Simulation summary

r2SCAN meta-GGA run on amorphous InGaZnO4 of low density (5.24 g/cm³), In atom (bonded to 5 O; 3.74 Å from the defect) at interstitial H (charge -1; as H on metal; nearest metals Zn at 1.6 Å, Zn at 2.6 Å, Ga at 2.7 Å, Zn at 3.1 Å and In at 3.1 Å) (remark: such values missed their lab check, which had only other elements; a learned potential made the glass; usually not the lowest form at this charge) finished: ¹¹⁵In quadrupole coupling C_Q (eQV_zz/h) = 196 MHz, quadrupolar asymmetry parameter ηQ = 0.76
harmonic transition-state theory on optB88-vdW//rev-vdW-DF2 run on reaction Al(Me-amd)(CH3)* → Al(Me-amd)* + CH3* on Al-terminated RuAl(100), Me-amd: N,N'-dimethylacetamidinate (remark: the same calculation in rev-vdW-DF2 missed its lab check on barriers) finished: log10(k1/s⁻¹), forward step, T = 200 °C = -0.2, log10(k1/s⁻¹), forward step, T = 300 °C = 2.3, log10(k1/s⁻¹), forward step, T = 400 °C = 3.9, log10 of the reverse rate constant in s⁻¹ at 300 °C, per site at unit coverages = 4.8
HSE06-D3(BJ)//r2SCAN+rVV10 with a CCSD(T) cluster correction run on α-cristobalite SiO2(101) surface with 4.9 single silanols/nm², etch step (*CH2)(*O)2SiF + HF(g) + NH3(g) → (*CH2)(*O)SiF2 + *OH + NH3(g) (HF breaking the Si-O back bond, with NH3 as the proton's relay; CH2 in place of one of the site's O neighbours), A_cell = 1.63 nm² (remark: r2SCAN+rVV10 missed its lab check on barriers; a better way to the gas may need less; a lower adsorbed state, with the proton already passed, may exist) finished: largest forward energy span between any two states of the reaction profile, including desorption = 1.57 eV
PBEsol + Landauer transport run on Σ67 (337)[1-10] symmetric tilt grain boundary in fluorite NiSi2 (remark: the same calculation in r2SCAN missed its lab check on pure metals' clean boundaries; a lower structure may exist; may depend on the cell's size) finished: ASR (area-specific resistance) = 2.24 fΩ m², average reflection probability R = 57.0 %, area-normalized Landauer conductance = 0.2542 ×10¹⁵ S/m²
HSE06 hybrid DFT run on alpha-aluminium oxide (R-3c), Al-site In, charge +1, spin 1/2, about C1 symmetry, nucleus: Al with 6 O at 1.82 to 2.00 Å, 1.86 Å from the atom with the most spin (remark: the isotropic part lacks core polarization) finished: aluminum-27 A-tensor principal value closest to zero = -25.3 MHz, intermediate-magnitude principal component of A(²⁷Al) = -27.5 MHz, principal ²⁷Al hyperfine coupling of largest magnitude = -27.6 MHz
rev-vdW-DF2 run on CH3CH(CH3)OH on the (111) surface of iridium precovered with 11.6 fluorine atoms per nm², slab cell with a surface area of 1.03 nm² finished: shortest interfacial O–Ir bond, adsorbate O to surface Ir = 2.06 Å, r_max(C–C), adsorbate-internal bonds = 1.52 Å, C-H bond length of the adsorbed species = 1.14 Å, C-O bond length of the adsorbed species = 1.48 Å
optB88-vdW//rev-vdW-DF2 run on reaction CH2CHCHC* → CHCHCHC* + H* on Si-terminated ZrSi2(021) (axes c < a < b) (remark: not checked against measurements) finished: ΔE_rxn (species adsorbed separately) = -0.07 eV
ωB97M-V//PBE0-D3(BJ) run on gas-phase reaction MnCp(CO)2(PMe3) → MnCp(CO)2 + PMe3 (remark: this method missed its lab check; unsure, as CCSD(T) disagrees; a ground state's spin is unsure) finished: bond dissociation enthalpy at 298 K = 189.1 kJ mol⁻¹, reaction Gibbs free energy at 298 K and 1 bar = 127 kJ mol⁻¹, reaction Gibbs free energy at 500 K and 1 bar = 84 kJ mol⁻¹, reaction Gibbs free energy at 700 K and 1 bar = 41 kJ mol⁻¹
r2SCAN + spin-orbit coupling + a Boltzmann size-effect model run on Zr4Al3 (P6/mmm), averaged over orientations, single crystal with fully diffuse surfaces (remark: not checked against measurements; its bulk resistivity comes from a calculation that missed its lab check) finished: electrical resistivity at T = 295 K for a square cross-section interconnect line with 5 nm width = 64.2 μΩ cm, electrical resistivity at T = 295 K for a square cross-section interconnect line with 10 nm width = 44.1 μΩ cm, electrical resistivity at T = 295 K for a square cross-section interconnect line with 20 nm width = 34.1 μΩ cm, electrical resistivity at T = 295 K for a square cross-section interconnect line with 50 nm width = 28.3 μΩ cm
r2SCAN+rVV10 run on β-Si3N4(0001) with 6.0 NH2 and 6.0 NH per nm², surface N atom (bonded to 2 Si, and to Hf of the adsorbate; 1.4 Å below the adsorbate-free surface's top heavy atom) beside the adsorbed product of the step N-HfCl3* + N2H4 → N-HfCl2(NHNH2)* + HCl (earlier: HfCl4 binds at N-H and loses Cl as HCl), coverage 0.67 per nm² (remark: the product may have lower forms) finished: d(N–Si) = 1.70 Å, N–Hf bond length to the adsorbate = 2.14 Å
ωB97M-V//ωB97X-D3(BJ) run on gaseous PtF6, name: platinum hexafluoride (remark: not checked against measurements; far from the other functionals) finished: adiabatic ionisation energy = 13.92 eV, vertical electron affinity (VEA) = 6.90 eV, adiabatic electron affinity = 7.08 eV, first VDE of the corresponding monoanion = 7.36 eV
ωB97M-V//ωB97X-D3(BJ) run on gas-phase ion-pair formation e⁻ + Rh(NMe2) → Rh⁺ + NMe2⁻ + e⁻ (remark: not checked against measurements; an atom's spin-orbit lowering may be too small) finished: reaction threshold energy from thermochemistry at 0 K = 8.95 eV
r2SCAN meta-GGA run on amorphous In-Ga-Zn oxide (In:Ga:Zn = 5:1:6), Zn atom (bonded to 4 O at 1.95 to 2.12 Å), defect-free, quenched sample 2 (remark: such values missed their lab check; a learned potential made the glass) finished: ⁶⁷Zn quadrupole coupling C_Q (eQV_zz/h) = 23.1 MHz, quadrupolar asymmetry parameter ηQ = 0.52
r2SCAN+rVV10 run on organosilica glass (SiCOH) with Si:CH3 = 3:2 (model composition Si27C18O45H54), reaction Si-CH3 + HBr → Si-Br + CH4 of one molecule with one Si-CH3 bond, initial state with the molecule next to the bond, one site chosen for a low-lying TS, bond length 1.83 Å, attacked Si neighbors: 3 O + 1 C, leaving C neighbors: 3 H + 1 Si, angles to the bond: 110°, 110°, 113° (remark: the glass is a bond-switching model) finished: Si–C distance for the scissile bond (attacked to departing atom) = 1.83 Å, internuclear distance r between the attacked silicon and the bromine of the attacking molecule = 3.82 Å, Br(molecule)–H(transferred) distance = 1.44 Å, internuclear distance r from the migrating H to the leaving-group C = 3.15 Å
ωB97M-V//ωB97X-D3(BJ) run on the gas-phase dissociation P(iPr)Cl2 → P(iPr)Cl + Cl (remark: not checked against measurements) finished: D_0 = 3.54 eV
ωB97X-D3(BJ) run on product complex of the gas-phase silylation Ru(MeCp)2 + SiH4 → Ru(MeCp)(SiH3) + MeCpH, singlet; MeCpH: 1-methylcyclopentadiene finished: r(Ru–C) of the scissile bond = 2.12 Å, Ru-C MBO (bond broken on reaction) = 2.32, r(H–Si) of the scissile bond = 2.46 Å, H-Si MBO (bond broken on reaction) = 0.00, d(Ru–Si) for the bond formed by the reaction = 2.38 Å, Mayer bond order (MBO) of the Ru–Si bond created during the reaction = 0.79
binary-encounter-Bethe (BEB) theory on Hartree-Fock orbitals with an ωB97M-V threshold run on gaseous NF, name: nitrogen monofluoride (remark: not checked against measurements) finished: kiz (Maxwellian, Te = 2 eV) = 1.3e-17 m³/s, kiz (Maxwellian, Te = 3 eV) = 1.6e-16 m³/s, kiz (Maxwellian, Te = 5 eV) = 1.5e-15 m³/s, kiz (Maxwellian, Te = 10 eV) = 1.1e-14 m³/s
DFT (PBEsol) run on orthorhombic Ga2NiY (Cmcm), r2SCAN cell and atomic positions, with b > c > a finished: areal ballistic conductance for transport normal to the (111) plane = 0.490 ×10¹⁵ S/m²
B2GP-PLYP-D3(BJ)//ωB97X-D3(BJ) run on gas-phase dissociative ionization e⁻ + SbH2Me → SbHMe⁺ + H + 2 e⁻ (remark: not checked against measurements) finished: reaction threshold energy from thermochemistry at 0 K = 10.70 eV
ωB97M-V//ωB97X-D3(BJ) run on gaseous W(C6H6)(CO)2, name: (benzene)dicarbonyltungsten finished: lowest-energy spin multiplicity = 1
TASK run on V_O + N near the interface of a-HfO2 on a-InGa3Zn2O8, 6.3 Å into the a-InGa3Zn2O8 from interface 1 (remark: one site in one model; the glass itself may hold the carrier; the same calculation in HSE06 missed its lab check) finished: ε(+1/0) − E_VBM, a-InGa3Zn2O8 = 0.51 eV
DFT (PBEsol) run on tetragonal (P42/nmc) Hf0.5Zr0.5O2 co-doped with Gd on 6.25% and Sc on 6.25% of the cation sites, with compensating vacancies on 3.12% of the O sites, cell and ions relaxed to zero stress, single Hf14Zr14Gd2Sc2O62 SQS cell (remark: not checked against measurements; the tetragonal cell is distorted, and is tetragonal only on average) finished: one third of the trace of the optical dielectric tensor = 5.27
DFT (PBEsol) run on wurtzite-type Al0.75Sc0.25N with gallium substituted on 8.33% of the cation sites, (0001) film, +1% biaxial strain, one Al32Sc12Ga4N48 SQS (remark: the same calculation in r2SCAN+rVV10 missed its lab check) finished: ε∞,⊥ = 5.32, electronic contribution-only relative permittivity ε∞,33, 3 ∥ c = 5.61
r2SCAN+rVV10 run on a 4-atom Cu cluster on bare ZrN(100), lowest heaped or upright form (remark: the program warned about an electronic state) finished: r_min(Cu-Cu) within the cluster = 2.21 Å, shortest bond length to surface N = 1.86 Å, net Bader charge of the cluster = -1.06 e, cluster-projected net spin moment, Hirshfeld scheme = 0.0 μ_B, adhesion energy from a single-point free-cluster reference at the supported geometry (positive if bound) = 5.56 eV